When the neutral Ag vacancy in monoclinic Ag2 Ir1 Zn5 (#12) (32-atom cell, from the pure elements) is calculated with vdW-DF-cx (remark: doubtful: it includes the strain energy of another functional's geometry), the E_form is 1.29 eV.

We ran r²SCAN on a Ta dopant on an Y site in tetragonal yttrium tetraboride (YB4) (#127) (1 in 8) and found that its cell parameter a is 7.059 Å, its lattice parameter c is 4.000 Å, its average distance from the dopant site to its 18 nearest neighbors is 2.809 Å and its change in cell volume per atom is -1.681 %.

We ran GGA-PBEsol on Ta substituting for Ti in Ti2CoPd (P4/mmm) (1 in 16) and found that its energy of substitution is 0.53 eV.

We ran r²SCAN on cubic Ni4 Pd1 S8 (#216) and found that its density of states within about 0.4 eV of the Fermi energy is 0.434 states/eV per atom.

We ran GGA-PBEsol on the neutral O vacancy (site 3 of 4) in triclinic Cu1 O7 Rb4 Si2 (#2) (28-atom cell) and found that its calculated energy gap between occupied and unoccupied states is 0.195 eV.

We ran GGA-PBEsol on the (010) surface of BaWN3 (C2/m) (7.7 Å film) and found that its electron affinity χ is 2.01 eV.

We ran HISS+SOC on trigonal Be1 H1 Sb1 Sr1(11-20) (#156) (4.2 Å film) and found that its electron affinity χ is 2.59 eV.

When trigonal As1 I6 Mn1 Tl1 (#149) is calculated with PET-OMat-S (machine-learned potential), the E_form is -0.52 eV/atom.

When tetragonal ordered Sn0.5Ge0.25Si0.25(110) (#122) (6.4 Å film, hydrogen-capped) is calculated with PBEsol+D3(BJ), the E_vac − E_VBM is 4.63 eV.

We ran r²SCAN+SOC on the neutral Sb vacancy (next to 10 Hf) in monoclinic Hf10 Pt1 Sb5 (#5) (32-atom cell) and found that its density of states within about 0.4 eV of the Fermi energy is 0.692 states/eV per atom.

We ran MACE-MPA-0 (machine-learned potential) on cubic Al12 Co1(001) (#204) (7.4 Å film) and found that its γ_surf is 0.96 J/m2.

We ran GGA-PBEsol on orthorhombic Cr2 Mn1 O8 Te1(010) (#65) (9.6 Å film) (remark: not the ground state) and found that its workfunction is 5.93 eV.

When a slab model of the (001) surface of Ge1 Sb1 Y2 (about 8 Å thick (on the ordered crystal's own axes), with Sc for the outermost Y) is calculated with r²SCAN, the workfunction is 3.66 eV.

We ran r²SCAN on a neutral Se-on-Te antisite in orthorhombic Cd8 S5 Se1 Te2 (#25) (32-atom cell, from the pure elements) and found that its E_form is -0.50 eV.

We ran MACE-MPA-0 (machine-learned potential) on orthorhombic Cu1 La1 O3(010) (#40) (12.7 Å film) and found that its γ_surf is 0.95 J/m2.

When a slab model of the (10-11) surface of Ba1 Fe2 H6 (about 9 Å thick (on the ordered crystal's own axes), with Cl for the outermost H) is calculated with r²SCAN (remark: doubtful: the cells may differ in a second way, such as a distortion that only some of them made, so their differences needn't come from the stated change), the workfunction is 4.88 eV.